Calculated properties

HfOs in Pm$\bar{3}$m, cubic was studied in PET-MAD-S 1.6 (machine-learned potential), where its Voigt–Reuss–Hill shear modulus equals 109.8 GPa, its Young's modulus (Voigt–Reuss–Hill average) equals 278.8 GPa, its elastic modulus C$_{11}$ equals 406.5 GPa, its elastic modulus C$_{12}$ equals 98.34 GPa, its elastic modulus C$_{44}$ equals 87.35 GPa and its Voigt-Reuss-Hill Poisson ratio ν$_{VRH}$ equals 0.269.

WC-type HfS was studied in r²SCAN, where its ρ equals 10.21 g/cm3, its average distance from each atom to its closest neighbor equals 2.605 Å, its a-axis length equals 3.393 Å, its c equals 3.435 Å and its average nearest-neighbor distance at the 6-coordinate Hf site equals 2.605 Å. As measured, HfS (P-6m2) has a = 3.375, c = 3.435 Å (hexagonal).